cubic La₃CuCl₃ (space group Pm-3m, No. 221) by r2SCAN+rVV10 → theoretical density 4.79 g/cm3, decomposition energy (negative if stable) 37 meV atom⁻¹, energy of cohesion 4.65 eV per atom, electronic DOS g(EF) 0.90 per eV per atom
orthorhombic ScInS₃ (space group Fddd, No. 70) by r²SCAN → theoretical density 3.79 g/cm3, decomposition energy (negative if stable) 63 meV atom⁻¹, energy of cohesion 4.48 eV per atom
monoclinic SrPbO₂ (space group C2/c, No. 15) by r2SCAN+rVV10 → theoretical density 7.75 g/cm3, decomposition energy (negative if stable) 16 meV atom⁻¹, energy of cohesion 4.80 eV per atom
orthorhombic Ga₃SiCN₃ (space group Pmn2₁, No. 31) by r²SCAN → theoretical density 5.47 g/cm3, decomposition energy (negative if stable) 70 meV atom⁻¹, energy of cohesion 4.97 eV per atom
monoclinic Na₃TlFe₂O₆ (space group C2/m, No. 12) by r2SCAN+U → theoretical density 5.75 g/cm3, decomposition energy (negative if stable) 38 meV atom⁻¹
cubic V₃W (space group Fm-3m, No. 225) by r²SCAN → theoretical density 9.98 g/cm3, decomposition energy (negative if stable) 1 meV atom⁻¹, energy of cohesion 5.54 eV per atom, electronic DOS g(EF) 1.20 per eV per atom
cubic Y₄PtAg₃ (space group Im-3m, No. 229) by r²SCAN → theoretical density 7.91 g/cm3, decomposition energy (negative if stable) 27 meV atom⁻¹, energy of cohesion 4.41 eV per atom, electronic DOS g(EF) 0.58 per eV per atom
rhombohedral Ca₂Rh₃P (space group R-3m, No. 166) by r²SCAN → theoretical density 6.96 g/cm3, decomposition energy (negative if stable) 15 meV atom⁻¹, energy of cohesion 4.77 eV per atom, electronic DOS g(EF) 0.48 per eV per atom